First-principles data

clean molybdenum (110) surface, MoO2Cl2 adsorbed on a full inhibitor layer of hexafluoroacetylacetone (enol) (bound by Hhfac → C5HO2F6* + ½ H2; 2.6 per nm²), less one molecule per cell,, 1.54 nm² supercell by r2SCAN+rVV10 -> interatomic distance of the closest molecule–surface molybdenum–molybdenum pair 2.71 angstrom, shortest O–Mo distance between the molecule and the surface (O in the molecule, Mo in the surface) 2.00 angstrom, precursor Mo height above the top non-hydrogen atom of the undisturbed layer -2.2 angstrom, net molecular charge in the adsorbed state (Bader partitioning) -1.46 e